InGaZnO4 (amorphous, low density, 5.53 g/cm³), H atom (neighbours Ga at 1.64 Å (which has 3 O), In at 2.11 Å (5 O); nearest O at 2.73 and 2.76 Å) at an O vacancy holding two H (charge 0; as two H on metals; the missing O was bonded to 3 In and 1 Ga; nearest metals Ga at 1.9 Å, In at 2.3 Å, In at 2.4 Å, In at 2.8 Å and In at 3.6 Å) | DFT (r2SCAN) (remark: such values missed their lab check, which had only other elements; a learned potential made the glass; includes a lasting rearrangement of the glass) | electric quadrupole coupling constant C_Q of the ²H nucleus: 0.062 MHz | asymmetry parameter η of the electric field gradient tensor: 0.31
an isolated pair of neutral He and Zn atoms, lowest electronic state found, head-on collision, by centre-of-mass energy | scalar-relativistic CCSD(T) (remark: not checked against measurements) | closest-approach distance at 1000 eV: 0.2253 Å | closest-approach distance at 3000 eV: 0.126 Å
bare tungsten(110), reaction Mo(CO)6 → Mo(CO)5* + CO* at a full inhibitor layer of butanal (bound by butanal → C4H7O* + ½ H2; 4.0 per nm²), less one molecule per cell,, 1.48 nm² cell, gas at 10 Pa | transition-state theory on r2SCAN+rVV10 (remark: not checked against measurements; an upper limit; with estimated vibrations) | log₁₀ of the net reaction rate per surface site (s⁻¹) at 150 °C, side reactions ignored: 4.2 | log₁₀ of the net reaction rate per surface site (s⁻¹) at 250 °C, side reactions ignored: 4.2 | log₁₀ of the net reaction rate per surface site (s⁻¹) at 350 °C, side reactions ignored: 4.1
amorphous-phase Ta2O5, reaction Ta-O + H2O → Ta-OH + H-O of one molecule with one Ta-O bond, at one 2.05 Å bond picked as typical, with the attacked Ta bonded to 6 O, and the leaving O to 3 Ta at angles of 108° and 124° to the bond | r2SCAN on r2SCAN+rVV10 geometries (remark: not checked against measurements; a learned potential made the glass; other bonds change too; the search is unsure in glasses with a metal) | pre-reaction complex (PRC) formation energy from the free gas molecule and the empty glass host: 0.46 eV